At the LDA level, Mo2AlNi (Cmmm) shows a magnetic moment of 0.00 μB per atom. In the lab, Fe2B (CuAl2 type, I4/mcm) shows a saturation moment per atom of 1.27 μB. According to r2SCAN+rVV10, Fe$_{2}$B (C2/m, #12) has a magnetic moment of 1.53 μB per atom. According to PBEsol, FeAlH$_{6}$ (R$\bar{3}$, #148) has a magnetic moment of 0.12 μB per atom. According to rVV10, AlCo2Ni (P4/mmm) has a magnetic moment of 0.71 μB per atom. At the rev-vdW-DF2 level, Ti$_{2}$Te$_{3}$ (R$\bar{3}$m, #166) shows a magnetic moment of 0.29 μB per atom. According to PBEsol, Ba$_{2}$ZnCuP$_{2}$ (P$\bar{6}$m2, #187) has a magnetic moment of 0.02 μB per atom. According to r2SCAN+rVV10, Mn3Fe2RuNi3Ga3 (Imm2) has a magnetic moment of 1.03 μB per atom. At the PBEsol+SOC level, Mn$_{2}$FeAl (P4/mmm, #123) shows a magnetic moment of 1.35 μB per atom.